DFT results

## Ti4MoCo3 intermetallic (space group P4/mmm)
PET-OMat-S (machine-learned potential) results
frequency of the lowest Γ-point optical mode (negative values denote imaginary frequencies): 73.79 1/cm

## lead tin telluride (Pb3SnTe4) (space group R-3m)
GW (G₀W₀@r2SCAN) results
computed widest band gap in the vicinity of the Fermi level: 0.772 eV
computed E_gap (HOMO-LUMO): 0.772 eV

## hafnium zirconium gallium antimonide (Hf4Zr2GaSb2) (space group Amm2)
DFT-r2SCAN results
near-Fermi-level density of states (DOS, window half-width ≈ 0.4 eV): 0.365 states/eV per atom
arithmetic mean of the Voigt and Reuss shear moduli: 66.86 GPa
Young's modulus (Voigt–Reuss–Hill average): 170.2 GPa
energy relative to the composition-weighted average of Hf6GaSb2 and Zr6GaSb2 in their P-62m forms: -29.94 meV/atom
Poisson's ratio (Voigt–Reuss–Hill average): 0.273
longitudinal acoustic velocity (polycrystalline average): 4.527 km s⁻¹

## vanadium molybdenum antimonide (V3Mo3Sb2) (space group R32), (10-10) face, 4.1 Å film
DFT (LDA) results
near-Fermi-level density of states (DOS, window half-width ≈ 0.2 eV): 0.886 states/eV per atom

## copper mercury gallium sulfide (CuHg2GaS4) (space group I-4)
DFT-r2SCAN results
a-axis lattice constant: 5.665 Å
lattice parameter c: 10.96 Å

## indium gallium aluminum telluride (In2GaAlTe4) (space group I-42m), (100) face, 16.6 Å film
HISS results
remark: doubtful: the cells may differ in a second way, such as a distortion that only some of them made, so their differences needn't come from the stated change
computed band-gap energy: 0.75 eV

## AsSbY2 (space group P63/mmc), (11-20) face, 4.2 Å film
DFT-HSE06 results
computed band-gap energy: 1.46 eV

## MoCo2 intermetallic (space group P63/mmc), (10-10) face, 8.0 Å film
DFT-HSE06 results
remark: doubtful: it includes the strain energy of another functional's geometry
surface energy per unit area: -0.04 J/m2

## NbPbSn2Ti2Zr3 (space group Amm2)
PET-OMat-S (machine-learned potential) results
arithmetic mean of the Voigt and Reuss shear moduli: 41.92 GPa
Young's modulus (Voigt–Reuss–Hill average): 111.8 GPa
maximum zone-centre phonon frequency ω_max of the modelled cell: 258.6 1/cm
energy relative to the composition-weighted average of Zr3Ti3Sn2Pb and Zr3Nb3Sn2Pb in their P-62m forms: -4.773 meV/atom
Poisson's ratio (Voigt–Reuss–Hill average): 0.334
longitudinal acoustic velocity (polycrystalline average): 4.644 km s⁻¹

## mercury lead bromide (HgPb2Br4) (space group C2/m), (110) face, 8.4 Å film
DFT-PBEsol results
ionization energy: 5.82 eV

## HfIrCoAl intermetallic (space group F-43m), (110) face, 6.5 Å film
PET-OMat-S (machine-learned potential) results
surface energy per unit area: 1.84 J/m2

## MgTiCu4In2 intermetallic (space group P4/mmm)
DFT-PBEsol results
near-Fermi-level density of states (DOS, window half-width ≈ 0.4 eV): 0.350 states/eV per atom

## Tl2Pb2Se3 (space group P-1), Sb substituting for Pb, 1 in 8
DFT-PBEsol results
a-axis lattice constant: 4.235 Å
length of lattice vector b: 6.809 Å
lattice parameter c: 7.457 Å
mean dopant–neighbour distance over the 5 closest atoms: 2.839 Å
relative variation of the volume per atom: -0.891 %

## lanthanum nickel silicide (La3Ni4Si2) (space group C2/m), (110) face, 14.9 Å film
DFT-PBEsol results
computed band-gap energy: 0.00 eV

## S5SeZn6 (space group Pm), neutral S-site vacancy (site 5 of 5), 24-atom cell, from the pure elements
r2SCAN+SOC results
remark: doubtful: it includes the strain energy of another functional's geometry
defect formation enthalpy ΔHf: 4.09 eV

## CsRbH2Cl4 (space group I422), (100) surface, 14.3 Å film
HISS+SOC results
computed lowest direct band-gap energy E_dir: 6.941 eV